Calculations on a surface Ga atom (bonded to 3 O, and to O of the adsorbate; 2.0 Å below the adsorbate-free surface's top heavy atom) beside reacted MoO2Cl2 (split into ClMoO2 (on Ga and O) and Cl (on Zn)) on bare non-crystalline InGaZnO4 (surface coverage 0.86 nm⁻²) with r2SCAN ΔSCF on r2SCAN+rVV10 geometries (remark: its lab check passed, but had no case like this; one small patch, and a learned potential made the glass; other products may be lower) yield a Ga 2p3/2 chemical shift referenced to the substrate's own Ga 2p3/2 line of 0.63 eV, an initial-state Ga 2p3/2 chemical shift referenced to the substrate signal of 0.45 eV and a screening component of the substrate-referenced gallium 2p3/2 binding-energy shift of 0.18 eV.
Calculations on MoOCl4 adsorbed on Si-CH3-terminated amorphous SiO2 (4.1 groups per nm²) (slab cell with a surface area of 1.45 nm²) with transition-state theory on HSE06-D3(BJ)//r2SCAN+rVV10 (remark: not checked against measurements; one patch of a glass that a learned potential made; the slab may have a lower form) yield an Arrhenius E_des for intact molecular desorption at 250 °C of 0.71 eV, a log10 of the molecular desorption rate constant in s⁻¹ at 150 °C of 8.3, a log10 of the molecular desorption rate constant in s⁻¹ at 250 °C of 10.0, a log10 of the molecular desorption rate constant in s⁻¹ at 350 °C of 11.1 and a log10 of the molecular desorption rate constant in s⁻¹ at 450 °C of 11.8.